amorphous InGaZnO_x (In/Ga/Zn molar ratio 3/1/1), O atom (bonded to 2 In and 1 Ga; to 3 In and 1 Ga without the defect; 3.05 Å from the defect) at an O vacancy holding one H (charge +1; as H on metal; the missing O was bonded to 1 In and 2 Ga; nearest metals Ga at 1.9 Å, Ga at 2.2 Å, In at 2.8 Å, In at 3.4 Å and In at 3.5 Å) / LAK on r2SCAN geometries (remark: such values missed their lab check; a learned potential made the glass) / ¹⁷O quadrupolar coupling constant C_Q: 3.45 MHz
cubic Y2O3 (Ia-3), Zr on Y's site next to interstitial O, in its lowest form at each charge / HSE06 (remark: the supercell may bias an open shell's anisotropy; unreliable, as a carrier is only weakly bound; not checked against measurements) / minimum dE_f/dε over defect orientations for biaxial tensile strain in the (001) plane, q = -2, EF at the VBM: -50 meV/% / maximum dE_f/dε over defect orientations for biaxial tensile strain in the (001) plane, q = -2, EF at the VBM: -39 meV/% / dE_f/dε for uniaxial stress ∥ [110] (ε > 0 in tension, q = -2, EF = E_VBM, min. over orientations): -44 meV/% / formation energy change per unit tensile strain under [110] uniaxial stress, highest value over orientations, q = -2, EF at the valence band maximum: 12 meV/%
diamond-cubic germanium, substitutional Tc (TcGe), net spin 1 μB at charge 0 and 0 μB at charge -1 / r2SCAN + one-dimensional multiphonon theory with HSE06 coupling (remark: one charge would lose its carrier to a band; other routes probably dominate; such values missed their lab check badly, and real capture can be far faster) / hole trapping cross-section at room temperature, direct multiphonon mechanism, trap charge -1 before capture: 7.9e-23 cm²
reduced-density amorphous InGaZnO₄ (ρ = 5.24 g cm⁻³), In atom (bonded to 5 O; 3.61 Å from the defect) at an O vacancy with one H 2.8 Å away (charge -1; as H on metal; the missing O was bonded to 2 Ga and 2 Zn; the metals nearest to the vacant site are Ga at 1.5 Å, Ga at 1.6 Å, Zn at 2.5 Å, Zn at 2.8 Å and Ga at 3.6 Å) / r²SCAN (remark: such values missed their lab check, which had only other elements; a learned potential made the glass; metals trap two of the electrons, and in HSE06 such forms are almost never as stable as charge +1; the sign means little, as η is near 1) / ¹¹⁵In nuclear quadrupole coupling constant (C_Q): 142 MHz / asymmetry parameter η of the electric field gradient tensor: 0.98
Si₂N₂O (amorphous), reaction Si-N + H2S → Si-SH + H-N of one molecule with one Si-N bond, at one 1.75 Å bond picked as typical, with the attacked Si bonded to 1 O and 3 N, and the leaving N to 3 Si at angles of 87° and 134° to the bond / PBE0-D3(BJ) on r2SCAN+rVV10 geometries (remark: a learned potential made the glass) / computed gamma-point energy gap of the simulation cell before exposure to the molecule: 5.91 eV / computed zone-center band gap of the supercell with the intact molecule next to the reaction site: 5.70 eV
HI/NiAl(100) (Al-terminated) / rev-vdW-DF2 (remark: this method missed its lab check; some starts fell apart, so it may be short-lived) / surface binding energy of the adsorbate, Eb (negative if bound): -0.31 eV
Cl_i defect in amorphous In-Ga-Zn oxide, cation ratio In:Ga:Zn = 1:2:1, at a site where it rests at charge -1 as a chloride ion, with Cl bonded to In at 2.56 Å, In at 2.68 Å, Fermi level at the conduction band minimum, against ½Cl2 / r²SCAN (remark: a learned potential made the glass; not checked against measurements; one site in one model) / E^f (q = -1): -1.52 eV
cubic boron monophosphide (BP) (#216), Ti on B's site at the coherent twin boundary on (111), a rotation twin, charge +1, relative to its site in the bulk on the polar fault's lower-energy side / r2SCAN (VASP) (remark: not checked against measurements; uncertain by about 0.005 eV from the potential step across the fault) / site energy at 1.0 Å from the fault center toward the anion face (hexagonal stacking): 0.187 eV / site energy ΔE in a cubic stacking environment, 1.6 Å from the centre of the planar defect towards the cation-terminated face: -0.264 eV / relative energy of the site in a cubic-stacked layer 3.6 Å from the fault centre towards the anion-terminated face: 0.093 eV / site energy ΔE in a cubic stacking environment, 4.3 Å from the centre of the planar defect towards the cation-terminated face: 0.072 eV / site energy ΔE in a cubic stacking environment, 6.9 Å from the centre of the planar defect towards the cation-terminated face: 0.047 eV
amorphous In-Ga-Zn oxide (In:Ga:Zn = 5:1:3), O atom (bonded to 1 In and 3 Zn; 2.95 Å from the defect) at an O vacancy holding two H (charge +2; as one H on metal and a hydroxyl; the missing O was bonded to 2 In, 1 Ga and 1 Zn; nearest metals In at 2.2 Å, Zn at 2.2 Å, In at 2.3 Å, Ga at 2.3 Å and In at 3.4 Å) / HSE06 on r2SCAN geometries (remark: such values missed their lab check; a learned potential made the glass) / ¹⁷O quadrupolar coupling constant C_Q: 1.54 MHz
V_O + F near the interface of amorphous SiO₂ on single-layer MoS₂, 1.8 Å into the amorphous SiO2 from interface 1 / HSE06+D3(BJ) (remark: one site in one model; shallow levels aren't counted; includes a wider rearrangement of the stack) / thermodynamically stable charge state for a Fermi energy at the VBM of single-layer MoS₂: 1 e / most stable charge state for EF at the CBM of single-layer MoS₂: 0.00 e
pre-reactive complex for gas-phase ligand exchange between WO₂Cl₂ and Al(C₂H₅)₃ to form WO₂(C₂H₅)Cl and Al(C₂H₅)₂Cl, singlet / ωB97X-D3(BJ) / W–Cl distance (bond broken in the reaction): 2.27 Å / Mayer bond order (MBO) of the W–Cl bond cleaved during the reaction: 1.15 / Al–C distance (bond broken in the reaction): 2.09 Å / Mayer bond order (MBO) of the Al–C bond cleaved during the reaction: 0.62 / r(W–C) for the bond made in the reaction: 2.56 Å / MBO of the W–C bond that forms in the reaction: 0.40
phenol adsorbed on bare Si(100), with buckled dimers (p(2×2)), coverage 0.85 per nm², intact / r2SCAN+rVV10 / E_def(surface): 1.63 eV / adsorbate deformation energy: 6.61 eV / interaction energy of the deformed adsorbate and surface: -10.06 eV
gas-phase dissociative ionization e⁻ + Ti(NMe2)3(O2CH) → Ti(NMe2)2(O2CH)⁺ + NMe2 + 2 e⁻ / B2GP-PLYP-D3(BJ)//ωB97X-D3(BJ) (remark: not checked against measurements) / thermochemical onset at 0 K: 8.93 eV
amorphous oxide of In and Ga in the atomic ratio 1:5, Ga atom (neighbours O at 1.84, 1.85 and 1.89 Å; H at 1.57 Å; nearest metal Ga at 2.95 Å; 1.57 Å from the defect) at an O vacancy holding one H (charge -1; as H on metal; the missing O was bonded to 3 Ga; nearest metals Ga at 1.4 Å, Ga at 1.9 Å, Ga at 2.0 Å, Ga at 3.2 Å and Ga at 3.5 Å) / LAK ΔSCF on r2SCAN geometries (remark: not checked against measurements; a learned potential made the glass; metals trap two of the electrons, and in HSE06 such forms are almost never as stable as charge +1; without the cell's charged background, about 0.2 eV higher per unit of positive charge) / core-electron binding energy shift ΔCEBE of Ga 2p from the Ga mean in the defect-free film: -0.46 eV
3R-moly disulfide (#160), Gd on the Mo site (GdMo) / DD-RSH-CAM (remark: a charge may not be stable; this method missed its lab check; 4f levels left out) / (2-/3-) defect level above the top of the valence band: 1.14 eV / (2-/3-) defect level below the bottom of the conduction band: 0.18 eV
a-In₂O₃, O atom (neighbours In at 2.12 Å (which has 5 O), In at 2.14 Å (6 O), In at 2.22 Å (5 O), In at 2.28 Å (6 O)), defect-free, quenched sample 7, 1 eV broadening, energy scale calibrated to ZnO's measured peak / r2SCAN with a full core hole (remark: not checked against measurements; a learned potential made the glass) / O K-edge XAS peak cross-section (1st of 2 peaks): 1.36 Mb / σ_abs at O K-edge peak 2 of 2: 0.81 Mb
HF-mediated Ge–O cleavage of Ge(OH)₃-OSiH₃ in water (cluster model for the oxide of SiGe), no further explicit waters, etchant at 1 mol/L, associative path / ωB97M-V/SMD//B3LYP-D4 (remark: this method missed its lab check) / reactant complex (RC) electronic energy relative to infinitely separated reactants: -29.1 kJ mol⁻¹ / ΔE_elec of TS1 (Ge–F formation, H transfer) vs. separated reactants: 25.4 kJ mol⁻¹ / Eel(INT1, adduct) − Eel(separated reactants): -59.5 kJ mol⁻¹ / Eel(TS2, H transfer) − Eel(separated reactants): 29.4 kJ mol⁻¹ / E_elec rel. to isolated reactants (2nd intermediate, adduct): -40.4 kJ mol⁻¹ / electronic energy of TS3 (Ge-O bond cleavage) relative to the separated reactants: -33.5 kJ mol⁻¹
antipolar orthorhombic (Pbca) ZrO2 with N on 1.56% of the anion sites and F on 1.56% of the anion sites, stress-free, Zr32O62NF cell / HSE06 on r2SCAN+rVV10 geometries (remark: not checked against measurements) / ΔE relative to the polar Pca2_1 phase: -6.1 meV per formula unit
a-Ga₂O₃, O atom (bonded to 3 Ga; 3.30 Å from the defect) at an O vacancy (charge 0; the missing O was bonded to 3 Ga; nearest metals Ga at 1.4 Å, Ga at 1.7 Å, Ga at 2.5 Å, Ga at 3.3 Å and Ga at 3.4 Å) / r²SCAN (remark: not checked against measurements; a learned potential made the glass; with the core hole its sign may differ) / O 1s binding energy shift in the initial-state approximation, relative to the O mean in the pristine film: 0.18 eV / initial-state chemical shift of the O 1s XPS binding energy from the same atom's defect-free value: -0.13 eV
Zr-substituted hexagonal MoSi₂(10-11) (one Mo site, 1.2 Å below the Si-terminated surface) / rev-vdW-DF2 (remark: this method missed its lab check on pure metals) / substitutional energy of Zr at the Mo site (μ_Zr and μ_Mo from the pure solids): -0.49 eV / seg. energy (ref. like site at depth 4.6 Å, negative favors this site): -0.59 eV
hydroxylated hexagonal La2O3(0001), with 10.0 OH per nm², reaction O-H* + O-La(OH)2* → (O)2La(OH)* + H2O (condensation; following O-H* + LaCp3 → O-La(C5H5)2* + CpH and then O-La(C5H5)2* + H2O → O-La(C5H5)(OH)* + CpH and then O-La(C5H5)(OH)* + H2O → O-La(OH)2* + CpH; the grafted La is bonded to one O and two OH of the surface), 1.20 nm² cell / transition-state theory on ωB97M-V//r2SCAN+rVV10 (remark: not checked against measurements; the products lie above the transition state) / log10 k (k in s⁻¹) at 100 °C: 1.1 / log10 k (k in s⁻¹) at 200 °C: 3.3 / log10 k (k in s⁻¹) at 300 °C: 4.6 / log10 k (k in s⁻¹) at 400 °C: 5.6
zinc-blende SiGe (F-43m), Ga on Si's site next to a vacancy of Ge, an ordered alloy, net spin 0 μB at charge +1 and 1 μB at charge 0 / r²SCAN (remark: the same atoms are lower as another defect; one charge would lose its carrier to a band; this method missed its lab check) / (+/0) defect level above the top of the valence band: -0.03 eV / (+/0) defect level below the bottom of the conduction band: 0.81 eV
the reaction Si3H8* → SiH3SiH2* + SiH3* on Si-terminated CoSi2(111) precovered with 1.3 iPr-amd per nm², 1.49 nm² cell, iPr-amd: N,N'-diisopropylacetamidinate / harmonic transition-state theory on r2SCAN+rVV10//rev-vdW-DF2 (remark: the same calculation in rev-vdW-DF2 missed its lab check on clean surfaces' barriers; a lower path, on which other bonds change too, may exist; only an estimate, as no saddle converged) / 200 °C forward rate constant, log10(k/s⁻¹): 7.5 / 300 °C forward rate constant, log10(k/s⁻¹): 8.2 / 400 °C forward rate constant, log10(k/s⁻¹): 8.7 / log10 of the reverse reaction rate per site in s⁻¹ at unit coverages and 300 °C: -5.6 / base-10 logarithm of the reaction probability per incident gas molecule at 300 °C, if not blocked by the layer: -5.3
β-Si3N4(0001) with 6.0 NH2 and 6.0 NH per nm², etch step (*N)2(*NH)Si(OCH3) + H2O(g) → (*N)2(*NH)Si(OH) + CH3OH(g) (H2O replacing OCH3), 1.50 nm² cell / HSE06-D3(BJ)//r2SCAN+rVV10 with a CCSD(T) cluster correction (remark: not checked against measurements) / pre-reaction adsorption energy (negative = favorable): -0.47 eV / E_rxn (non-interacting products minus non-interacting reactants): -0.20 eV / ΔE (separated reactants → adsorbed products): -0.76 eV / E_des of the gaseous product: 0.56 eV